Simulation summary

Calculations on PI3 [P6_3] with HSE06@PBE yield a theoretical smallest direct gap of 2.772 eV.
With mBJ, we obtain for InGa2AlO6 [Cm] (+1.5% biaxial strain in (001), no Poisson relaxation) a theoretical smallest direct gap of 4.363 eV.
With LDA, we obtain for ZrMoC2 [P4/mmm] a density of states within about 0.2 eV of the Fermi level of 0.436 states/eV per atom and a mean Fermi velocity of 6.106 10⁵ m/s.
Calculations on GaAlP2 [P3m1] (on the lattice of GaAlAs2) with PBEsol (remark: without LO-TO splitting) yield a highest zone-center phonon of 376 cm-1.
With r2SCAN, we obtain for AlPb2TaO6 [Pmm2] (remark: doubtful) an electron effective mass of 0.55 m_e.
With PBE, we obtain for FeIn2 [Fmmm] a density of states within about 0.4 eV of the Fermi level of 0.731 states/eV per atom and a largest spin moment on one atom of 2.159 μB.
With PBE, we obtain for FeNi2 [I4/mmm] (under biaxial strain of +2.4% in the (001) plane) a density of states within about 0.2 eV of the Fermi level of 0.759 states/eV per atom, a mean Fermi velocity of 3.805 10⁵ m/s, a spin polarisation near the Fermi level of -56.20 % and a largest spin moment on one atom of 2.608 μB.
With PBE, we obtain for CoTe [P6_3/mmc] (pressurized to 1 GPa) a density of states within about 0.2 eV of the Fermi level of 0.789 states/eV per atom and a mean Fermi velocity of 3.710 10⁵ m/s.
With PET-OMat-S (machine-learned potential), we obtain for wurtzite GaSb (under biaxial strain of -1% in the (10-10) plane) an energy relative to the unstrained cell of 1.825 meV/atom and a mean in-plane stress, positive in tension of -0.981 GPa.
With PBE, we obtain for La4Co12Ge [Im-3m] a largest spin moment on one atom of 1.220 μB.
Calculations on WPtSe2Te2 [P2/m] with PW91 yield a density of states within about 0.2 eV of the Fermi level of 0.600 states/eV per atom.
With LDA, we obtain for a two-dimensional (2D) nanosheet of AuGaSSe a density of states within about 0.2 eV of the Fermi level of 0.929 states/eV per atom.
Calculations on InGaAl2Sb4 [P1] (P1 ordering, 54% unlike pairs) with PBEsol yield a formation energy of -0.1 eV/atom.
Calculations on HfZrS2Se2 [Pm] (+1.6% [010] uniaxial strain) with LDA yield a theoretical smallest direct gap of 0.526 eV.
With PBEsol, we obtain for galaxite (MnAl2O4) (remark: not the ground state) a theoretical band gap of 1.6 eV.
With rigid-ion Morse (force field), we obtain for MgZnSi2O6 [Cm] a volume of 10 Å³/atom.
With HSE06@PBE, we obtain for a two-dimensional (2D) nanosheet of GeSe (biaxial in-plane strain ε = +1.6%) an ionization potential of 4.7 eV.
With PBEsol, we obtain for NaSb [P6_3/mmc] (remark: doubtful) a mean Fermi velocity of 3.684 10⁵ m/s.
With PBEsol, we obtain for CdMg3S3Te [P3m1] (under biaxial strain of +2% in the (0001) plane) a hole mass (harmonic mean over directions) of 0.478 m_e, an energy relative to the unstrained cell of 4.825 meV/atom and a mean in-plane stress, positive in tension of 1.529 GPa.
With r2SCAN, we obtain for Na2Co2C2O7 [Cc] a magnetic moment of 0.0 μB/atom.
Calculations on CrN [I4/mmm] (-0.8% [110] uniaxial strain) with revPBE yield a density of states within about 0.4 eV of the Fermi level of 0.469 states/eV per atom and a largest spin moment on one atom of 2.420 μB. Experimentally, unstrained CrN (phase not stated) has an ordered moment of 2.4 μB (for Cr, 77 K).
Calculations on SiC [P-6m2] with PBE yield a density of states within about 0.2 eV of the Fermi level of 0.283 states/eV per atom, a mean Fermi velocity of 10.85 10⁵ m/s and an energy relative to the Pm structure of 455.1 meV/atom.
Calculations on Mg3Cd3S5Se [P3m1] with PET-OMat-S (machine-learned potential) yield a volume of 25 Å³/atom.
Calculations on DyCr4Fe2Ga6 [Immm] with PBE yield a volume of 15 Å³/atom.